Relaxed structures from a DFT study of an O vacancy holding one H in amorphous In-Ga-Sn oxide (In:Ga:Sn = 4:1:1)

They can include metastable forms and reference structures, such as a clean host or a free molecule. Learned potentials proposed many of the starting structures, and made any amorphous part.

A periodic cell (Ga10HIn40O94Sn10, charge +1), relaxed in r2SCAN:
155
Lattice="12.6577 0 0 0 12.6577 0 0 0 12.6577" pbc="T T T"
O 5.415 1.849 0.074
O 2.656 3.689 0.072
Ga 3.065 11.972 0.501
O 2.685 1.096 0.614
O 0.913 7.266 0.596
Sn 1.051 2.371 0.678
O 11.166 11.047 0.796
In 7.131 0.76 0.863
O 9.995 8.174 0.923
O 4.03 8.675 0.939
O 1.496 10.976 0.859
O 12.264 1.008 1.002
O 12.586 4.078 1.027
O 6.584 6.619 0.995
Sn 3.983 2.704 1.233
O 9.133 0.14 1.343
Ga 11.766 7.504 1.259
In 7.021 4.464 1.4
In 1.946 8.925 1.43
O 7.423 9.483 1.528
In 9.222 10.659 1.519
O 10.075 2.683 1.621
O 4.901 4.477 1.558
In 4.522 6.591 1.622
O 4.35 11.474 1.677
O 7.416 2.561 2.027
In 8.232 7.524 1.951
Sn 12.615 11.956 1.986
O 12.552 9.018 2.148
O 8.703 5.418 2.249
In 5.376 9.61 2.314
O 2.039 2.98 2.42
In 10.625 4.425 2.423
In 1.194 5.075 2.453
O 11.813 6.161 2.542
O 6.627 0.085 2.804
O 2.738 6.418 2.752
O 4.514 1.766 2.942
In 9.856 1.181 3.04
O 1.554 12.562 3.139
Ga 4.843 12.431 3.157
O 2.719 9.309 3.416
O 5.145 7.791 3.478
O 9.169 10.488 3.591
O 11.448 12.53 3.608
In 6.631 2.143 3.864
Ga 12.416 8.757 3.913
In 2.501 1.728 4.062
O 6.392 4.333 4.145
O 8.083 7.512 4.068
O 5.485 10.775 4.053
O 11.091 2.445 4.273
O 0.447 4.691 4.342
O 10.759 8.065 4.289
In 2.31 11.058 4.39
In 7.489 11.453 4.415
O 8.402 0.87 4.508
O 10.057 4.85 4.52
In 8.102 5.438 4.621
In 3.047 7.551 4.56
O 0.255 10.374 4.571
O 3.767 0.062 4.683
Ga 9.254 9.043 4.805
In 11.7 6.127 4.919
O 0.804 7.581 4.936
Ga 11.874 0.945 5.191
O 3.008 3.406 5.242
In 6.251 7.887 5.335
In 4.745 4.417 5.43
O 0.967 1.6 5.631
O 7.594 9.542 5.598
Ga 10.316 3.288 5.77
O 4.426 6.488 5.836
O 6.089 1.887 5.861
In 1.07 3.788 6.124
Ga 11.974 10.585 6.08
O 8.475 3.399 6.253
O 10.228 10.018 6.263
In 4.991 0.186 6.425
O 2.531 11.166 6.423
O 7.029 12.074 6.441
O 10.453 1.454 6.537
O 7.333 6.24 6.499
In 8.178 1.271 6.593
O 11.601 4.273 6.642
O 12.23 12.274 6.588
O 11.408 7.163 6.811
O 2.648 8.369 6.771
O 1.285 5.827 6.999
Sn 0.746 7.763 7.087
O 5.359 8.82 7.089
In 1.582 0.208 7.386
O 5.118 4.129 7.444
O 12.525 9.522 7.534
O 3.561 1.06 7.642
In 6.921 10.303 7.614
In 7.164 4.336 7.68
Sn 3.522 9.928 7.753
In 10.94 5.642 8.129
In 4.499 6.937 8.072
O 8.465 8.976 8.149
Sn 10.495 9.241 8.144
O 4.971 11.339 8.056
O 1.732 3.454 8.158
In 10.876 0.297 8.318
O 8.803 0.69 8.545
In 3.697 2.967 8.531
O 8.99 5.183 8.587
O 0.132 0.997 8.72
In 8.077 7.086 8.702
Sn 1.332 5.292 8.946
O 2.386 11.248 8.943
O 3.299 5.6 9.181
O 6.207 6.393 9.249
O 0.744 7.319 9.158
O 10.72 10.954 9.162
O 10.365 7.587 9.265
O 3.852 8.659 9.304
O 7.385 3.248 9.455
O 12.115 4.718 9.475
O 7.415 10.969 9.622
In 4.128 12.522 9.728
O 5.993 0.833 9.996
O 2.747 1.352 10.131
Sn 7.987 0.143 10.311
Ga 0.953 1.2 10.333
O 4.55 3.497 10.356
In 8.721 4.404 10.605
In 1.654 10.683 10.773
O 10.05 0.195 10.975
Sn 6.193 2.631 10.995
O 8.464 6.571 10.95
O 1.352 5.553 11.068
O 0.396 12.211 11.119
Sn 0.567 7.498 11.217
O 11.901 9.126 11.204
In 3.386 4.95 11.265
O 6.219 8.712 11.326
Ga 7.34 10.103 11.27
In 11.245 11.162 11.297
In 10.036 7.907 11.391
In 4.148 8.767 11.403
H 8.942 9.538 11.419
O 0.311 2.489 11.455
In 6.425 6.539 11.466
O 2.045 8.844 11.516
O 3.626 11.237 11.495
O 10.259 3.538 11.56
In 12.117 4.465 11.577
O 7.963 1.709 11.687
O 6.944 4.395 11.9
O 11.511 6.516 11.954
O 4.363 6.598 11.975
O 7.437 11.725 12.117
In 10.198 1.625 12.518

A periodic cell (Ga10HIn40O94Sn10, charge +1), relaxed in HSE06:
155
Lattice="12.6577 0 0 0 12.6577 0 0 0 12.6577" pbc="T T T"
O 5.436 1.892 0.082
O 2.696 3.684 0.065
Ga 3.058 11.976 0.501
O 2.701 1.103 0.619
O 0.892 7.319 0.566
Sn 1.081 2.386 0.66
O 11.16 11.059 0.82
In 7.135 0.787 0.866
O 9.999 8.104 0.908
O 4.001 8.664 0.945
O 1.49 10.988 0.89
O 12.298 1.024 0.975
O 12.633 4.084 1.001
O 6.577 6.627 0.996
Sn 3.996 2.713 1.242
Ga 11.77 7.494 1.268
O 9.126 0.164 1.355
In 7.007 4.467 1.384
In 1.924 8.941 1.449
O 7.445 9.49 1.532
In 9.213 10.701 1.541
O 10.109 2.685 1.63
O 4.906 4.484 1.592
In 4.512 6.59 1.629
O 4.342 11.461 1.671
In 8.229 7.526 1.941
O 7.419 2.582 2.043
Sn 12.618 11.996 1.976
O 12.544 8.987 2.174
O 8.674 5.413 2.256
In 5.383 9.602 2.289
O 2.05 2.976 2.416
In 10.584 4.441 2.428
In 1.191 5.04 2.485
O 11.808 6.13 2.533
O 6.624 0.101 2.794
O 2.726 6.4 2.756
O 4.513 1.766 2.936
In 9.853 1.192 3.051
Ga 4.849 12.421 3.141
O 1.541 12.569 3.157
O 2.685 9.308 3.434
O 5.131 7.802 3.473
O 9.156 10.491 3.6
O 11.455 12.548 3.588
In 6.626 2.141 3.869
Ga 12.405 8.751 3.934
O 8.066 7.508 4.05
O 5.514 10.768 4.012
In 2.516 1.729 4.063
O 6.392 4.315 4.205
O 11.079 2.434 4.289
O 10.75 8.056 4.31
O 0.441 4.691 4.364
In 2.28 11.061 4.391
In 7.484 11.451 4.415
O 8.401 0.856 4.502
O 10.039 4.845 4.53
In 8.09 5.452 4.607
In 3.028 7.551 4.554
O 0.238 10.361 4.598
O 3.777 0.048 4.663
Ga 9.245 9.041 4.809
In 11.692 6.113 4.92
O 0.797 7.574 4.946
Ga 11.884 0.939 5.187
O 3.009 3.417 5.231
In 6.24 7.892 5.326
In 4.729 4.446 5.446
O 0.975 1.603 5.626
O 7.589 9.521 5.6
Ga 10.312 3.266 5.783
O 4.412 6.509 5.839
O 6.113 1.833 5.852
In 1.075 3.786 6.136
Ga 11.965 10.575 6.106
O 8.487 3.353 6.289
O 10.22 10.005 6.282
In 4.986 0.174 6.411
O 2.545 11.181 6.411
O 7.03 12.046 6.439
O 10.45 1.414 6.53
O 7.332 6.229 6.49
In 8.182 1.234 6.591
O 12.248 12.267 6.582
O 11.6 4.229 6.657
O 11.426 7.105 6.803
O 2.619 8.391 6.781
O 1.29 5.826 7.006
Sn 0.732 7.749 7.089
O 5.343 8.837 7.071
In 1.593 0.213 7.38
O 5.147 4.091 7.43
O 12.488 9.489 7.544
O 3.563 1.066 7.615
In 6.909 10.296 7.619
In 7.185 4.32 7.662
Sn 3.515 9.937 7.741
O 4.963 11.346 8.047
In 10.953 5.611 8.126
In 4.51 6.978 8.088
O 1.768 3.479 8.157
O 8.444 8.981 8.168
Sn 10.467 9.267 8.17
In 10.883 0.295 8.303
In 3.715 2.954 8.515
O 8.813 0.687 8.56
O 9 5.186 8.589
O 0.137 0.98 8.716
In 8.091 7.08 8.695
Sn 1.359 5.309 8.945
O 2.392 11.248 8.919
O 3.318 5.633 9.177
O 0.746 7.319 9.155
O 10.349 7.598 9.244
O 10.719 10.973 9.167
O 6.213 6.454 9.258
O 3.872 8.691 9.3
O 7.379 3.281 9.465
O 12.15 4.729 9.466
O 7.403 10.98 9.631
In 4.144 12.518 9.724
O 5.998 0.839 10.013
O 2.746 1.318 10.1
Sn 7.991 0.143 10.322
Ga 0.957 1.188 10.326
O 4.543 3.484 10.344
In 8.72 4.41 10.609
In 1.676 10.695 10.74
O 8.465 6.567 10.946
O 10.037 0.18 11.021
Sn 6.194 2.642 10.989
O 1.376 5.568 11.057
O 0.398 12.19 11.103
In 3.396 4.949 11.25
Sn 0.556 7.508 11.201
O 11.866 9.122 11.199
Ga 7.325 10.116 11.278
In 11.249 11.162 11.315
O 0.356 2.499 11.438
In 10.042 7.886 11.386
In 4.127 8.735 11.405
O 6.193 8.735 11.37
H 8.928 9.525 11.429
O 10.269 3.542 11.544
In 6.434 6.564 11.468
O 2.032 8.857 11.468
O 3.611 11.26 11.49
In 12.139 4.46 11.562
O 7.962 1.719 11.682
O 6.942 4.405 11.897
O 11.528 6.499 11.902
O 4.374 6.587 11.974
O 7.431 11.742 12.119
In 10.181 1.644 12.518

A periodic cell (Ga10HIn40O94Sn10, charge -1), relaxed in r2SCAN:
155
Lattice="12.6577 0 0 0 12.6577 0 0 0 12.6577" pbc="T T T"
O 5.39 1.768 0.022
O 2.664 3.67 0.024
Ga 3.067 11.954 0.457
O 2.671 1.086 0.595
Sn 1.054 2.41 0.644
O 0.931 7.16 0.577
In 7.12 0.639 0.788
O 4.074 8.649 0.947
O 12.584 4.114 0.994
O 6.6 6.57 0.988
O 9.992 8.197 1.004
O 1.565 10.972 0.956
O 11.364 11.1 1.01
O 12.299 1.08 1.076
Sn 3.987 2.671 1.187
Ga 11.753 7.438 1.213
O 9.145 0.112 1.27
In 7.027 4.412 1.374
In 1.964 8.886 1.373
In 9.343 10.582 1.446
O 4.9 4.444 1.507
O 10.051 2.676 1.601
In 4.534 6.567 1.607
O 7.427 9.459 1.57
O 4.409 11.497 1.6
O 7.383 2.486 1.944
In 8.224 7.504 1.958
O 12.604 8.889 2.105
Sn 0.055 12.05 2.081
O 8.68 5.357 2.298
In 5.405 9.6 2.288
O 2.046 3.011 2.394
In 1.176 5.111 2.423
In 10.637 4.34 2.546
O 11.758 6.123 2.531
O 2.755 6.401 2.748
O 6.624 0.059 2.77
O 4.505 1.751 2.908
In 9.852 1.14 2.995
Ga 4.829 12.423 3.122
O 1.628 12.616 3.206
O 2.716 9.296 3.402
O 5.159 7.766 3.474
O 9.198 10.524 3.54
O 11.482 12.63 3.684
In 6.621 2.112 3.804
Ga 12.447 8.784 3.869
O 5.445 10.772 4.022
In 2.516 1.768 4.064
O 6.355 4.283 4.062
O 8.118 7.519 4.063
O 10.991 2.538 4.251
O 0.413 4.714 4.318
O 10.789 8.118 4.28
In 2.367 11.045 4.388
In 7.481 11.451 4.354
O 8.399 0.871 4.478
In 3.054 7.549 4.544
O 0.262 10.424 4.498
O 10.033 4.928 4.594
In 8.054 5.418 4.553
O 3.791 0.078 4.677
Ga 9.263 9.081 4.763
In 11.689 6.185 4.903
O 0.807 7.604 4.921
Ga 11.841 1.036 5.227
O 3 3.449 5.223
In 6.264 7.877 5.313
In 4.771 4.413 5.424
O 7.575 9.575 5.511
O 0.939 1.671 5.625
O 6.07 1.882 5.807
Ga 10.273 3.348 5.806
O 4.368 6.469 5.839
Ga 11.959 10.643 6.009
In 1.056 3.83 6.109
O 10.22 10.077 6.216
O 8.435 3.412 6.271
O 7.185 6.159 6.348
In 4.985 0.187 6.425
O 2.531 11.182 6.42
O 7.008 12.072 6.397
In 8.148 1.29 6.563
O 10.455 1.508 6.556
O 12.227 12.309 6.583
O 11.592 4.303 6.667
O 2.643 8.399 6.742
O 11.409 7.208 6.803
O 1.271 5.856 6.985
Sn 0.745 7.799 7.069
O 5.364 8.821 7.052
In 1.548 0.206 7.39
O 5.086 4.082 7.436
O 12.52 9.566 7.462
O 3.52 1.056 7.604
In 6.937 10.282 7.551
In 7.12 4.425 7.691
Sn 3.509 9.935 7.753
O 8.488 8.868 7.916
In 4.501 6.941 8.047
O 1.707 3.484 8.148
In 10.918 5.707 8.127
Sn 10.494 9.281 8.112
O 4.961 11.336 8.06
In 10.846 0.314 8.376
O 8.753 0.674 8.496
In 3.659 2.941 8.531
O 8.962 5.242 8.551
O 0.121 1.001 8.734
Sn 1.313 5.319 8.933
In 8.123 7.16 8.898
O 2.335 11.212 8.952
O 0.767 7.353 9.136
O 3.287 5.614 9.17
O 6.233 6.34 9.179
O 10.698 10.97 9.151
O 10.386 7.651 9.293
O 3.851 8.647 9.276
O 7.363 3.23 9.41
O 12.082 4.776 9.479
O 7.542 10.863 9.519
In 4.077 12.48 9.744
O 5.968 0.787 9.943
O 2.727 1.359 10.095
Sn 7.967 0.06 10.26
O 4.543 3.49 10.337
Ga 0.931 1.192 10.358
In 8.695 4.355 10.56
In 1.494 10.572 10.742
O 10.118 0.334 10.838
Sn 6.176 2.579 10.956
O 1.326 5.572 11.046
O 8.444 6.448 10.979
O 12.287 9.376 11.056
In 3.371 4.957 11.238
Sn 0.576 7.546 11.205
O 6.234 8.654 11.233
Ga 7.612 9.884 11.16
O 0.408 12.245 11.188
O 0.296 2.538 11.429
In 9.781 8.09 11.425
In 4.199 8.834 11.389
In 11.211 11.239 11.426
In 6.396 6.49 11.462
O 3.566 11.2 11.452
O 7.941 1.648 11.639
O 10.245 3.587 11.566
In 12.082 4.546 11.583
O 2.142 8.79 11.595
O 6.914 4.328 11.88
O 11.438 6.719 11.913
O 4.358 6.577 11.978
O 7.398 11.615 11.969
H 9.664 10.529 12.152
In 10.153 1.658 12.475

A periodic cell (Ga10HIn40O94Sn10, charge -1), relaxed in HSE06:
155
Lattice="12.6577 0 0 0 12.6577 0 0 0 12.6577" pbc="T T T"
O 5.42 1.81 0.04
O 2.716 3.666 0.018
O 0.914 7.22 0.545
Ga 3.067 11.956 0.454
O 2.699 1.094 0.592
Sn 1.094 2.428 0.616
In 7.131 0.665 0.795
O 12.351 1.099 1.048
O 12.65 4.128 0.957
O 6.593 6.573 0.993
O 9.991 8.146 0.994
O 4.048 8.637 0.957
O 1.567 10.987 0.978
O 11.373 11.12 1.033
Sn 4.004 2.678 1.202
Ga 11.757 7.424 1.213
O 9.144 0.136 1.282
In 7.013 4.412 1.363
In 1.943 8.908 1.382
In 9.343 10.612 1.452
O 10.099 2.677 1.602
O 4.907 4.448 1.55
In 4.52 6.564 1.611
O 7.435 9.458 1.571
O 4.404 11.482 1.595
In 8.218 7.508 1.949
O 7.403 2.507 1.971
O 12.595 8.864 2.128
Sn 0.063 12.093 2.069
O 8.65 5.349 2.306
In 5.414 9.588 2.265
O 2.062 3.002 2.39
In 1.175 5.067 2.462
O 11.753 6.086 2.517
In 10.585 4.352 2.564
O 6.623 0.072 2.76
O 2.742 6.379 2.752
O 4.508 1.747 2.91
In 9.846 1.153 3.002
Ga 4.837 12.406 3.109
O 1.617 12.618 3.223
O 2.685 9.296 3.418
O 5.141 7.772 3.476
O 9.184 10.517 3.537
O 11.491 0.003 3.662
In 6.613 2.109 3.812
Ga 12.437 8.779 3.886
O 8.101 7.515 4.044
O 5.48 10.76 3.984
In 2.528 1.765 4.067
O 6.348 4.263 4.122
O 10.963 2.539 4.262
O 0.404 4.713 4.345
O 10.781 8.106 4.293
In 2.331 11.043 4.393
In 7.48 11.444 4.352
O 8.398 0.851 4.475
In 8.034 5.431 4.543
In 3.035 7.547 4.536
O 0.242 10.41 4.526
O 10.008 4.929 4.61
O 3.798 0.052 4.655
Ga 9.257 9.075 4.761
In 11.678 6.175 4.901
O 0.8 7.597 4.928
Ga 11.844 1.035 5.221
O 2.994 3.456 5.211
In 6.254 7.884 5.306
In 4.746 4.443 5.44
O 7.577 9.555 5.514
O 0.936 1.679 5.616
O 6.092 1.823 5.802
Ga 10.26 3.329 5.82
O 4.345 6.487 5.848
Ga 11.951 10.63 6.039
In 1.055 3.825 6.126
O 10.214 10.059 6.231
O 8.438 3.371 6.31
O 7.169 6.153 6.334
In 4.975 0.17 6.409
O 2.534 11.193 6.413
O 7.002 12.041 6.394
O 10.45 1.472 6.548
In 8.144 1.255 6.561
O 12.241 12.303 6.575
O 11.584 4.257 6.685
O 11.425 7.151 6.79
O 2.611 8.421 6.751
O 1.27 5.853 6.994
O 5.35 8.838 7.032
Sn 0.73 7.785 7.07
In 1.553 0.209 7.386
O 5.109 4.044 7.422
O 3.509 1.071 7.55
O 12.482 9.532 7.475
In 6.923 10.275 7.554
In 7.131 4.414 7.678
Sn 3.494 9.942 7.747
O 8.468 8.882 7.952
In 10.927 5.68 8.123
In 4.515 6.976 8.059
Sn 10.465 9.302 8.135
O 4.939 11.346 8.051
O 1.739 3.51 8.153
In 10.847 0.312 8.359
O 8.756 0.674 8.51
In 3.671 2.92 8.515
O 8.967 5.242 8.549
O 0.119 0.987 8.727
Sn 1.339 5.339 8.935
In 8.14 7.153 8.897
O 2.334 11.203 8.94
O 0.777 7.358 9.134
O 10.684 10.989 9.147
O 3.305 5.646 9.167
O 6.24 6.384 9.183
O 10.379 7.653 9.267
O 3.879 8.673 9.268
O 7.354 3.259 9.424
O 12.114 4.799 9.475
O 7.506 10.877 9.523
In 4.09 12.462 9.75
O 5.968 0.787 9.971
O 2.731 1.322 10.047
Sn 7.97 0.059 10.27
Ga 0.937 1.186 10.345
O 4.534 3.473 10.323
In 8.692 4.362 10.564
In 1.493 10.576 10.718
O 10.106 0.324 10.878
Sn 6.174 2.589 10.953
O 1.349 5.59 11.039
O 8.441 6.441 10.973
O 12.296 9.398 11.038
In 3.384 4.958 11.221
Sn 0.571 7.563 11.19
Ga 7.61 9.887 11.153
O 0.412 12.24 11.173
O 6.217 8.672 11.274
O 0.352 2.556 11.404
In 9.772 8.084 11.423
In 4.187 8.815 11.389
O 3.556 11.211 11.447
O 10.259 3.594 11.541
In 6.405 6.515 11.469
In 11.22 11.247 11.452
O 7.938 1.658 11.636
In 12.105 4.55 11.569
O 2.143 8.803 11.557
O 6.909 4.336 11.882
O 11.448 6.722 11.876
O 4.372 6.562 11.98
O 7.426 11.624 11.971
H 9.679 10.53 12.195
In 10.124 1.682 12.467

A periodic cell (Ga10HIn40O94Sn10, charge +1), relaxed in r2SCAN:
155
Lattice="12.6577 0 0 0 12.6577 0 0 0 12.6577" pbc="T T T"
O 2.656 3.691 0.034
O 5.413 1.806 0.052
Ga 3.043 11.973 0.462
O 2.665 1.1 0.586
Sn 1.049 2.414 0.619
O 0.943 7.164 0.589
In 7.146 0.682 0.828
O 11.32 11.044 0.778
O 1.512 10.973 0.891
O 12.271 1.059 0.981
O 12.575 4.107 0.994
O 6.583 6.614 1.046
O 4.037 8.643 0.973
O 10.066 8.199 1.077
Sn 3.979 2.689 1.185
Ga 11.792 7.412 1.238
O 7.64 9.524 1.22
O 9.157 0.059 1.299
In 1.925 8.889 1.35
In 7.02 4.42 1.413
O 4.897 4.459 1.507
O 10.06 2.666 1.59
In 4.514 6.56 1.627
In 9.482 10.571 1.568
O 4.27 11.497 1.721
In 8.264 7.497 1.927
O 7.427 2.5 1.992
Sn 0.01 12.027 1.966
O 12.596 8.924 2.13
O 8.704 5.369 2.258
O 2.027 3.003 2.384
In 1.182 5.084 2.449
In 10.644 4.355 2.487
O 11.807 6.113 2.559
In 4.881 9.604 2.614
O 6.603 0.057 2.78
O 2.735 6.413 2.773
O 4.503 1.789 2.914
In 9.818 1.165 2.998
Ga 4.806 12.507 3.15
O 1.552 12.611 3.157
O 2.793 9.333 3.424
O 5.099 7.726 3.564
O 9.142 10.453 3.579
O 11.443 12.559 3.582
In 6.625 2.125 3.83
Ga 12.407 8.73 3.891
O 8.078 7.519 4.019
In 2.48 1.783 4.052
O 6.36 4.293 4.065
O 5.411 10.86 4.144
O 11.032 2.493 4.231
O 0.436 4.69 4.347
O 10.764 8.041 4.311
In 2.289 11.095 4.401
In 7.47 11.46 4.372
O 8.39 0.862 4.492
O 10.036 4.878 4.544
In 8.069 5.412 4.542
O 0.256 10.366 4.511
In 3.013 7.487 4.614
O 3.724 0.122 4.681
Ga 9.23 9.014 4.786
In 11.69 6.122 4.959
O 0.792 7.583 4.951
Ga 11.854 0.991 5.158
O 3.008 3.437 5.236
In 6.253 7.813 5.365
In 4.792 4.371 5.465
O 7.542 9.539 5.517
O 0.937 1.641 5.615
O 6.053 1.878 5.817
Ga 10.284 3.317 5.777
O 4.37 6.429 5.896
Ga 11.951 10.613 6.006
In 1.072 3.804 6.125
O 10.219 10.023 6.194
O 8.454 3.408 6.29
In 4.971 0.164 6.413
O 7.224 6.141 6.352
O 2.565 11.178 6.428
O 7.017 12.077 6.411
O 10.456 1.479 6.501
O 12.226 12.288 6.537
In 8.139 1.296 6.586
O 11.563 4.345 6.636
O 2.648 8.389 6.756
O 11.371 7.253 6.883
O 1.232 5.847 6.993
Sn 0.758 7.797 7.102
O 5.354 8.793 7.077
In 1.567 0.198 7.382
O 5.124 4.075 7.479
O 12.538 9.574 7.479
In 6.915 10.256 7.505
O 3.547 1.032 7.641
In 7.16 4.423 7.721
Sn 3.532 9.921 7.772
O 8.484 8.872 7.944
Sn 10.533 9.15 8.032
In 4.512 6.916 8.09
O 5.005 11.31 8.088
O 1.716 3.463 8.15
In 10.897 5.684 8.156
In 10.849 0.293 8.272
O 8.799 0.766 8.54
In 3.676 2.935 8.553
O 8.947 5.284 8.629
O 0.108 0.971 8.703
Sn 1.316 5.297 8.937
In 8.115 7.204 8.989
O 2.373 11.205 8.962
O 0.781 7.34 9.146
O 10.552 10.909 9.072
O 3.287 5.589 9.176
O 6.237 6.375 9.258
O 3.869 8.637 9.308
H 8.731 10.753 9.255
O 10.364 7.66 9.363
O 7.779 10.942 9.422
O 7.389 3.272 9.469
O 12.089 4.758 9.476
In 4.089 12.496 9.745
O 5.988 0.808 9.956
O 2.722 1.356 10.105
Sn 7.965 0.142 10.299
Ga 0.921 1.187 10.329
O 4.543 3.488 10.369
In 8.706 4.421 10.634
In 1.54 10.578 10.758
O 10.035 0.193 10.944
Sn 6.191 2.617 10.986
O 12.313 9.355 11.002
O 1.333 5.562 11.051
O 8.475 6.581 11.077
O 0.38 12.223 11.114
Sn 0.612 7.527 11.206
In 11.209 11.154 11.247
In 3.386 4.973 11.251
O 6.298 8.722 11.295
O 0.292 2.532 11.406
In 4.228 8.842 11.403
In 6.41 6.522 11.52
In 9.912 8.184 11.475
O 3.592 11.21 11.483
O 10.26 3.567 11.565
In 12.086 4.542 11.579
O 2.159 8.79 11.611
O 7.962 1.693 11.68
O 6.931 4.38 11.919
O 11.472 6.716 11.922
O 4.365 6.607 11.989
Ga 7.519 9.883 12.014
O 7.287 11.715 11.973
In 10.217 1.629 12.483

A periodic cell (Ga10HIn40O94Sn10, charge +1), relaxed in HSE06:
155
Lattice="12.6577 0 0 0 12.6577 0 0 0 12.6577" pbc="T T T"
O 2.704 3.686 0.026
O 5.441 1.848 0.067
Ga 3.03 11.975 0.462
O 2.684 1.108 0.585
Sn 1.085 2.432 0.594
O 0.93 7.2 0.556
In 7.161 0.714 0.833
O 11.319 11.061 0.796
O 12.305 1.08 0.945
O 1.499 10.989 0.919
O 12.634 4.116 0.957
O 10.076 8.114 1.048
O 3.992 8.625 0.996
O 6.575 6.624 1.053
Sn 3.995 2.697 1.197
Ga 11.8 7.381 1.233
O 7.727 9.527 1.184
O 9.162 0.096 1.312
In 1.888 8.908 1.339
In 7.009 4.421 1.399
O 4.906 4.463 1.546
O 10.1 2.676 1.596
In 4.5 6.555 1.633
In 9.484 10.628 1.58
O 4.242 11.484 1.729
In 8.268 7.501 1.911
O 7.441 2.52 2.017
Sn 0.008 12.072 1.955
O 12.588 8.883 2.147
O 8.672 5.364 2.268
O 2.041 2.994 2.379
In 10.599 4.373 2.506
In 1.179 5.044 2.484
O 11.809 6.071 2.548
In 4.795 9.595 2.647
O 6.602 0.066 2.765
O 2.727 6.38 2.79
O 4.507 1.784 2.911
In 9.81 1.19 3.009
Ga 4.812 12.498 3.137
O 1.532 12.62 3.172
O 2.754 9.336 3.447
O 5.062 7.73 3.589
O 9.128 10.451 3.58
O 11.445 12.591 3.558
In 6.617 2.124 3.838
Ga 12.393 8.715 3.903
O 8.059 7.521 3.993
In 2.493 1.782 4.054
O 6.354 4.275 4.124
O 5.432 10.855 4.114
O 11.011 2.497 4.248
O 10.753 8.022 4.321
O 0.428 4.692 4.374
In 2.244 11.103 4.406
In 7.465 11.456 4.368
O 8.387 0.848 4.486
In 8.049 5.43 4.523
O 0.228 10.352 4.522
O 10.009 4.881 4.56
In 2.989 7.476 4.62
O 3.725 0.104 4.663
Ga 9.222 9.006 4.78
In 11.678 6.107 4.979
O 0.784 7.576 4.961
Ga 11.855 0.993 5.153
O 3.006 3.445 5.223
In 6.243 7.815 5.366
In 4.77 4.402 5.483
O 7.543 9.515 5.523
O 0.937 1.648 5.608
O 6.076 1.819 5.811
Ga 10.272 3.304 5.794
O 4.347 6.441 5.92
Ga 11.941 10.602 6.024
In 1.077 3.802 6.135
O 10.216 9.998 6.203
O 8.458 3.365 6.327
O 7.214 6.136 6.338
In 4.964 0.15 6.397
O 2.553 11.187 6.421
O 7.017 12.047 6.404
O 10.454 1.451 6.496
O 12.235 12.283 6.523
In 8.139 1.26 6.582
O 11.553 4.323 6.645
O 2.619 8.412 6.761
O 11.384 7.215 6.878
O 1.233 5.846 6.998
Sn 0.744 7.788 7.104
O 5.341 8.808 7.064
In 1.572 0.205 7.372
O 5.153 4.026 7.465
O 12.51 9.55 7.485
In 6.905 10.249 7.502
O 3.541 1.038 7.602
In 7.177 4.406 7.706
Sn 3.519 9.928 7.763
O 8.47 8.893 7.989
O 1.753 3.488 8.146
In 4.525 6.954 8.11
Sn 10.514 9.17 8.052
O 4.988 11.317 8.071
In 10.909 5.668 8.159
In 10.855 0.29 8.257
O 8.808 0.759 8.548
In 3.692 2.914 8.541
O 8.955 5.284 8.626
O 0.113 0.952 8.695
Sn 1.346 5.313 8.933
In 8.131 7.194 8.986
O 2.38 11.198 8.951
O 0.8 7.345 9.141
O 10.555 10.927 9.068
O 3.309 5.616 9.172
O 6.242 6.424 9.269
O 10.363 7.661 9.341
O 3.888 8.667 9.305
H 8.687 10.741 9.271
O 7.748 10.964 9.426
O 7.384 3.298 9.482
O 12.126 4.774 9.465
In 4.1 12.48 9.746
O 5.992 0.807 9.982
O 2.728 1.325 10.068
Sn 7.977 0.152 10.31
Ga 0.931 1.174 10.318
O 4.539 3.474 10.356
In 8.706 4.425 10.639
In 1.54 10.575 10.727
O 10.031 0.188 10.984
Sn 6.192 2.625 10.982
O 1.361 5.574 11.036
O 12.329 9.368 10.987
O 8.473 6.576 11.067
O 0.386 12.211 11.099
In 3.402 4.974 11.235
Sn 0.614 7.534 11.188
O 6.278 8.738 11.346
In 11.216 11.155 11.253
O 0.343 2.542 11.382
In 4.217 8.827 11.411
O 10.277 3.572 11.542
In 6.419 6.544 11.529
In 9.921 8.165 11.476
O 3.575 11.22 11.482
In 12.112 4.54 11.559
O 2.159 8.802 11.59
O 7.964 1.708 11.676
O 6.93 4.391 11.919
O 11.494 6.702 11.871
O 4.378 6.597 11.993
Ga 7.532 9.9 12.001
O 7.32 11.733 11.984
In 10.218 1.651 12.484
